Within r²SCAN on HSE06 geometries, a vanadium substitutional on zinc in zinc oxide (ZnO) (charge +2, spin 1/2, about Cs symmetry, nucleus: Zn with 4 O at 1.94 to 2.10 Å, 3.28 Å from the atom with the most spin, mean of 4 alike) (remark: the isotropic part lacks core polarization) is found to have an isotropic ⁶⁷Zn hyperfine coupling a of 6.79 MHz and an axial ⁶⁷Zn hyperfine coupling b (A∥ = a + 2b) of 0.33 MHz.